Calculated properties

Task: estimate the PBEsol result for Ag_3 on α-cristobalite SiO2(101) with 4.9 F/nm² (lowest form found, unreacted with the surface) (remark: the same calculation in r2SCAN+rVV10 missed its lab check).
Answer: energy per atom to break the cluster up completely into isolated adatoms on the surface 1.03 eV, binding energy of one atom to the rest of the adsorbed cluster, relative to an isolated adatom (positive if bound) 1.10 eV, energy per atom relative to the bulk metal 2.00 eV and cohesive energy per atom of the adsorbed cluster, including its bonding to the surface, vs. free atoms (positive = bound) 1.09 eV

Q: What does r2SCAN+rVV10 give for adsorbed CH3F on the Si0.5Ge0.5(100)-2×1 surface with singly H-terminated dimers (one H per dimer atom) (coverage 0.82 per nm², intact) (remark: one random arrangement of the alloy)?
A: The net atoms-in-molecules (Bader) charge on the adsorbate is -0.03 e and the vacuum-level change caused by the adsorbate is -0.42 eV.

Task: estimate the transition-state theory on optB88-vdW//r2SCAN+rVV10 result for tetrakis(dimethylamido)hafnium adsorbed on a full inhibitor layer of butylphosphonic acid (bound by BuPO3H2 → PC4H10O3* + ½ H2; 5.4 per nm²) on bare tungsten(110) (1.48 nm² cell, gas at 10 Pa) (remark: not checked against measurements; with estimated vibrations).
Answer: log10 of the equilibrium fractional coverage of the molecular (non-dissociated) precursor state at 250 °C, ignoring its reactions -6.7

Q: What does CCSD(T)//PBE0-D3(BJ) give for the gas-phase reaction Ga(OiPr) → GaH + Me2CO (remark: not checked against measurements)?
A: The enthalpy of reaction at 298 K is 182.4 kJ/mol.

Q: What does r2SCAN+rVV10 give for 2H-MoS2 (space group P63/mmc) with P replacing 2.08% of the S atoms (7.7×10²⁰ cm⁻³) (bulk layered crystal, periodic array of neutral dopants, at the undoped r2SCAN+rVV10 lattice, site symmetry 3m) (remark: not checked against measurements)?
A: The mean bond distance between the phosphorus atom and its first neighbours is 2.425 Å, the distance of P from the ideal lattice position is 0.05 Å and the average first-shell distance around the replaced atom in the undoped lattice is 2.405 Å.

Q: What does r2SCAN+rVV10 give for the reaction CoCp(CO)2 → Co(C5H5)(CO)* + CO (CoCp(CO)2 = dicarbonyl(cyclopentadienyl)cobalt) on amorphous Si3N4 surface with 4.3 NH2 nm⁻² and 4.3 NH nm⁻² (1.16 nm² cell) (remark: not checked against measurements; its edge-sharing tetrahedra may be unusually reactive; one patch of a glass that a learned potential made; the slab has a lower form)?
A: The reaction energy from the separated reactants to the adsorbed products is 0.54 eV, the overall reaction energy, separated reactants to separated products is 0.85 eV and the reaction energy for desorption of the gaseous product is 0.30 eV.

Task: estimate the a collision-limit estimate on ωB97M-V//PBE0-D3(BJ) result for the gas-phase reaction BBr3(NH2Me) → BBr3 + MeNH2 (remark: not checked against measurements).
Answer: common logarithm of an upper bound on the high-pressure-limit rate constant in s⁻¹ at 200 °C 3.3, common logarithm of an upper bound on the high-pressure-limit rate constant in s⁻¹ at 300 °C 5.9 and common logarithm of an upper bound on the high-pressure-limit rate constant in s⁻¹ at 400 °C 7.7

Q: What does transition-state theory on r2SCAN+rVV10 give for the reaction [C4H9S]* + MoCp2H2 → H* + [C4H9S]MoH(C5H5)2 (MoCp2H2 = bis(cyclopentadienyl)dihydridomolybdenum) at a full inhibitor layer of butanethiol (bound by BuSH → C4H9S* + ½ H2; 5.6 per nm²), less one molecule per cell, on TiN (100), bare (1.78 nm² cell, gas at 10 Pa) (remark: not checked against measurements; other bonds change too; the reference layer relaxed to a lower form; with estimated vibrations)?
A: The Arrhenius activation energy of the gaseous product's desorption step, 250 °C is 1.17 eV, the log10 of the pre-exponential of the product desorption step in s⁻¹ at 250 °C is 19.5 and the log10(k_des/s⁻¹) of the gaseous product at 250 °C is 8.3.

Q: What does HSE06-D3//r2SCAN+rVV10 give for BuSH adsorbed on hydroxylated monoclinic ZrO2(-111), with 4.5 bridging OH per nm² (coverage 0.75 per nm², intact) (remark: not checked against measurements; at best metastable, as a reacted form is lower in r2SCAN+rVV10; a bond of the surface opens)?
A: The adsorption energy, negative when adsorption is favourable is -1.33 eV.

Q: What does RPBE//rev-vdW-DF2 give for the formation of Al* and O* from AlO* on a RuAl(100) slab with Al termination?
A: The forward activation barrier from the adsorbed reactant is 1.16 eV.

Task: estimate the ωB97M-V//ωB97X-D3(BJ) result for the gas-phase dissociation BCl2(OPh)⁺ → BCl2 + OPh⁺ (remark: not checked against measurements).
Answer: E_diss at 0 K 4.80 eV

Task: estimate the CCSD(T)//ωB97X-D3(BJ) result for F-atom loss on electron ionization of gaseous AlF(NH2)2 (products: Al(NH2)2⁺ + F + 2 e⁻) (remark: not checked against measurements).
Answer: thermochemical onset at 0 K 13.57 eV

Q: What does scalar-relativistic CCSD(T) give for a pair of neutral C and V atoms in vacuum (lowest electronic state found, relative to the separate atoms) (remark: not checked against measurements)?
A: The interatomic potential at 0.8 Å is 56.65 eV, the interatomic potential at 0.9 Å is 30.75 eV, the interatomic potential at 1 Å is 15.44 eV, the interatomic potential at 1.1 Å is 6.826 eV, the interatomic potential at 1.2 Å is 1.812 eV and the interatomic potential at 1.3 Å is -1.104 eV.

Q: What does RPBE ΔSCF on r2SCAN+rVV10 geometries give for a Cl atom (bonded to 3 Ru of the surface; one of 2 alike) of the adsorbed product of the step TiCl3* → TiCl2* + Cl* (earlier: TiCl4 dissociates at its bond to Cl) on clean (0001) surface of ruthenium (coverage 0.99 per nm²) (remark: its lab check passed, but had no case like this; the product may have lower forms)?
A: The Fermi-referenced Cl 2p3/2 XPS binding energy calibrated to a single measured peak is 198.92 eV.

Task: estimate the scalar-relativistic r2SCAN result for a pair of neutral F and Hg atoms in vacuum (lowest electronic state found, classical scattering by the repulsive part of the potential, F striking Hg at rest, by laboratory energy) (remark: not checked against measurements).
Answer: −(1/N)(dE/dx)_n at E = 109 eV 58.3 eV Å², −(1/N)(dE/dx)_n at E = 328 eV 106 eV Å², −(1/N)(dE/dx)_n at E = 1095 eV 184 eV Å² and −(1/N)(dE/dx)_n at E = 3284 eV 270 eV Å²

Task: estimate the HSE06 result for indium-doped wurtzite AlN (25% of cation sites) with dopants filling consecutive basal planes in turn (stress-free, Al36In12N48 cell, single domain) (remark: not checked against measurements).
Answer: piezoelectric stress constant e33 1.20 C/m², piezoelectric stress constant e31 -0.51 C/m², piezoelectric stress constant e15 -0.41 C/m² and effective e31 of a clamped film -0.85 C/m²

Q: What does RPBE//rev-vdW-DF2 give for the (1 1 0) titanium trialuminide surface (I4/mmm, No. 139) (outer planes as cut: Al2/AlTi/Al2/AlTi at depths of 0.0/1.4/2.7/4.1 Å, axes: 3.8 × 3.8 × 8.6 Å) (remark: not checked against measurements)?
A: The work function is 4.1 eV.

Q: What does r2SCAN+rVV10 give for polar orthorhombic (Pca21) Hf0.5Zr0.5O2 with S on 6.25% of the anion sites (stress-free, one quasi-random Hf16Zr16O60S4 cell, single domain, axis 1 the long one and 3 along the polarization as counted from fluorite) (remark: not checked against measurements)?
A: The d33 is -4.8 pm/V, the d31 is -0.4 pm/V, the d32 is -2.6 pm/V, the d15 is -1.0 pm/V, the d24 is 13.4 pm/V and the effective thin-film piezoelectric constant d33,f, clamped in plane, along c is -5.94 pm/V.

Q: What does B3LYP-D4/C-PCM give for the second transition state in the aqueous cleavage of the Si-O bond of Si(OSiH3)(OH)2-OSiH3 (a cluster model of SiO2) by water (helped by NH4⁺) (3 further explicit waters, etchant at 1 mol/L, associative path; at this point: H transfer)?
A: The r(Si–O_leaving) is 1.749 Å and the magnitude of the imaginary vibrational frequency is 457 cm⁻¹.

Task: estimate the ωB97M-V//ωB97X-D3(BJ) result for the dipolar dissociation (DD) channel e⁻ + SiHBr2I → Br⁻ + [SiHBrI]⁺ + e⁻ (gas phase) (remark: not checked against measurements).
Answer: thermochemical onset at 0 K 8.00 eV

Q: What does r2SCAN+rVV10 give for an inhibitor layer of acetic acid (bound by AcOH + OH* → C2H3O2* + H2O) on amorphous MoO3 with an OH density of 4.1 nm⁻², as a model of native Mo oxide (1.46 nm² cell, 0.7 molecules per nm²) (remark: one patch of a glass that a learned potential made)?
A: The slab E_HOMO (vacuum level = 0) is -7.95 eV and the slab CBM vs. vacuum is -5.62 eV.

Q: What does r2SCAN give for a Zn atom (with a share of the trapped electrons; neighbours O at 1.92 and 1.95 Å; nearest metal Ga at 2.45 Å; 1.55 Å from the defect) at an O vacancy (charge 0; the missing O was bonded to 1 In, 1 Ga and 1 Zn; nearest metals Zn at 1.5 Å, Ga at 1.7 Å, In at 2.1 Å, Ga at 2.9 Å and Zn at 3.5 Å) in a-InGaZnO (In:Ga:Zn = 2:1:1) (remark: not checked against measurements; a learned potential made the glass; with the core hole its sign may differ)?
A: The Zn 1s BE shift (initial state only) vs. mean Zn BE of the defect-free film is 1.24 eV and the initial-state contribution to the Zn 1s binding energy shift, referenced to the same atom with no defect present is 1.18 eV.

Task: estimate the HSE06 on r2SCAN geometries result for a Ga atom (bonded to 4 O; 3.80 Å from the defect) at an O vacancy holding two H (charge +2; as one H on metal and a hydroxyl; the missing O was bonded to 3 Ga; nearest metals Ga at 1.8 Å, Ga at 1.9 Å, Ga at 2.2 Å, Ga at 2.8 Å and Ga at 2.9 Å) in a-Ga2O3 (remark: such values missed their lab check; a learned potential made the glass).
Answer: gallium-71 quadrupolar coupling C_Q -17.2 MHz

Task: estimate the HSE06 on r2SCAN geometries result for an O atom (bonded to 1 In and 2 Ga; 3.41 Å from the defect) at an O vacancy holding two H (charge +2; as one H on metal and a hydroxyl; the missing O was bonded to 3 In; nearest metals In at 1.8 Å, In at 2.3 Å, In at 2.3 Å, In at 3.2 Å and In at 3.6 Å) in amorphous In-Ga-Zn oxide (In:Ga:Zn = 10:1:1) (remark: such values missed their lab check; a learned potential made the glass).
Answer: ¹⁷O C_Q 5.68 MHz

Task: estimate the ωB97M-V//ωB97X-D3(BJ) result for the gas-phase ion-pair formation e⁻ + AlH2(SMe) → AlH2⁺ + SMe⁻ + e⁻ (remark: not checked against measurements).
Answer: thermochemical onset at 0 K 9.11 eV

Q: What does transition-state theory on r2SCAN+rVV10 give for tetrakis(tert-butoxo)hafnium adsorbed on a-Ta2O5 with an OH site density of 4.7 sites/nm² (1.27 nm² cell) (remark: not checked against measurements; crowded by its periodic images; one patch of a glass that a learned potential made; the slab has a lower form)?
A: The Arrhenius E_des for intact molecular desorption at 250 °C is 2.30 eV, the log10 of the pre-exponential for desorption of the adsorbed molecule without reaction, in s⁻¹, at 250 °C is 22.0, the log10(k_des/s⁻¹) for molecular desorption at 150 °C is -5.4, the log10(k_des/s⁻¹) for molecular desorption at 250 °C is -0.2, the log10(k_des/s⁻¹) for molecular desorption at 350 °C is 3.4 and the log10(k_des/s⁻¹) for molecular desorption at 450 °C is 5.9.

Q: What does transition-state theory on ωB97M-V//r2SCAN+rVV10 give for the reaction O-[C3H9Si]* + Hf(NMe2)4 → O-Hf(NMe2)3* + [C3H9Si]NMe2 (Hf(NMe2)4 = tetrakis(dimethylamido)hafnium) at a full inhibitor layer of (diethylamino)trimethylsilane (bound by SiMe3(NEt2) + H* → SiC3H9* + C4H11N; 2.5 per nm²) on a-HfO2 with an OH site density of 6.7 sites/nm² (1.19 nm² cell, gas at 10 Pa) (remark: not checked against measurements; an unconfirmed saddle; one patch of a glass that a learned potential made; other bonds change too; with estimated vibrations)?
A: The log10 of the rate constant from the adsorbed state in s⁻¹ at 250 °C is -9.3.

Q: What does HSE06 ΔSCF on r2SCAN+rVV10 geometries give for a Cl atom (in ClMoO2; bonded to Mo) of the adsorbed product of the step MoO2Cl2 → MoO2Cl* + Cl* on unpassivated germanium (100) in the p(2×2) tilted-dimer structure (coverage 0.78 per nm²) (remark: not checked against measurements; the product may have lower forms; less sure, as electrons probably drifted into a level that the hole pulls down)?
A: The Cl 2p3/2 binding energy shift relative to Cl bonded to Mo in gas-phase MoO2Cl2 is -3.12 eV.

Task: estimate the HISS result for a Si DB backed by three Si atoms near the Si(001)/Al2O3 interface (0.5 Å into the Si from interface 2, the lower (001) face of Si against Al2O3, total charge 0, reaction: Si• + H2 → Si-H + H) (remark: one path at one site in one model; the released atom ends up bonded, not free; the same calculation in HSE06 missed its lab check).
Answer: initial-state energy relative to the isolated neutral dangling bond and gas-phase H2 0.12 eV, ΔE_TS vs. DB⁰ + H2(g) 1.13 eV, energy of the final state with respect to the neutral dangling bond plus free H2 0.09 eV and total-energy change from separated reactants to separated products 0.99 eV

Task: estimate the HISS result for a single H substituting for one O in amorphous In–Zn oxide of composition In:Zn = 1:3 (remark: a learned potential made the glass; not checked against measurements; only 10 of 21 sites gave a value; in r2SCAN it would probably ionise first at some sites).
Answer: standard deviation over sites of the lowest single-hop migration barrier for H moving between metal atoms, charge state +1 0.67 eV

Q: What does ωB97M(2)//PBE0-D3(BJ) give for the gas-phase reaction AlH2(iPr) → AlH2 + iPr (remark: not checked against measurements)?
A: The bond dissociation enthalpy (BDE) at 298 K is 304.6 kJ/mol.

Task: estimate the HSE06 on r2SCAN geometries result for a Zn atom (bonded to 4 O; 3.79 Å from the defect) at an O vacancy holding one H (charge -1; as H on metal; the missing O was bonded to 3 Ga; nearest metals Ga at 1.9 Å, Ga at 2.4 Å, Ga at 2.5 Å, Ga at 2.7 Å and Zn at 3.4 Å) in amorphous InGaZnO4 (cooled at 3 K/ps) (remark: such values missed their lab check; a learned potential made the glass; it may ionize in a larger cell; metals trap two of the electrons, and in HSE06 such forms are almost never as stable as charge +1; the sign means little, as η is near 1).
Answer: C_Q(⁶⁷Zn) -14.0 MHz